{"compound": "rhombohedral bismuth magnesium zirconium oxide BiMg2ZrO6", "space_group": "R3, #146", "method": "r²SCAN and HSE06", "high-frequency dielectric constant": 4.99, "ionic contribution to the dielectric constant": 15.5, "optical index n": 2.23, "birefringence δ": 0.093, "sub-bandgap reflectance": 0.145, "electronic polarisability [Å³ per formula unit]": 16.4}
{"compound": "orthorhombic magnesium beryllium oxide MgBeO2", "space_group": "Pna2_1, #33", "method": "r2SCAN", "n_a": 1.697, "n_b": 1.694, "refractive index n_c (E ∥ c)": 1.706}
{"compound": "trigonal bismuth indium tungsten oxide BiInWO6", "space_group": "P-31c, #163", "method": "r²SCAN with spin–orbit coupling", "undoped conductivity σ divided by scattering time τ at 900 K [×10¹⁸ per Ω m s]": 0.00033}
{"compound": "triclinic Ca2(Se2O5)(SeO3)", "space_group": "P-1, #2", "method": "r2SCAN", "calculated band gap [eV]": 3.94}
{"compound": "reedmergnerite (NaSi3BO8)", "system": "electron transport", "method": "HSE06 with spin–orbit coupling", "Seebeck coefficient S at T = 600 K and doping concentration 1e+18 cm⁻³ [μV K⁻¹]": -496, "Seebeck coefficient S at T = 600 K and doping concentration 1e+19 cm⁻³ [μV K⁻¹]": -300, "Seebeck coefficient S at T = 600 K and doping concentration 1e+20 cm⁻³ [μV K⁻¹]": -126}
{"compound": "tetragonal potassium manganese oxide K3MnO4", "space_group": "I-42m, #121", "method": "r²SCAN+U", "remark": "has imaginary modes", "phonon ω_min (imaginary modes negative) [1/cm]": -78, "highest phonon frequency ω_max [1/cm]": 820, "highest Γ-point LO phonon wavenumber [1/cm]": 820}
{"compound": "trigonal lanthanum niobium oxide LaNb7O19", "space_group": "P321, #150", "system": "O 1s core level", "method": "HSE06", "binding energy E_B (E_VBM = 0) [eV]": 526.62}
{"compound": "cubic rubidium samarium fluoride RbSm3F10", "space_group": "Fm-3m, #225", "system": "at 600 K", "method": "r2SCAN", "frequency ω at which the normalized cumulative κ_L reaches 50% [1/cm]": 45, "frequency ω at which the normalized cumulative κ_L reaches 90% [1/cm]": 130}